Calculated properties

Q: What does r²SCAN ΔSCF on r²SCAN+rVV10 geometries give for an O atom (in CHO2; bonded to C, and to In of the surface) of reacted HCOOH (split into CHO2 (on In and Zn) and H (on O)) on clean amorphous InGaZnO4 surface (adsorbed at an areal density of 0.86/nm²) (remark: not checked against measurements; one small patch, and a learned potential made the glass; other products may be lower)?
A: The O 1s core-level shift with respect to C-bound O in gaseous HCOOH is -0.66 eV, the O 1s XPS shift due to initial-state effects, relative to C-bound O in HCOOH vapor is 1.33 eV and the final-state contribution to the O 1s core-level shift relative to O bonded to C in gas-phase HCOOH is -1.99 eV.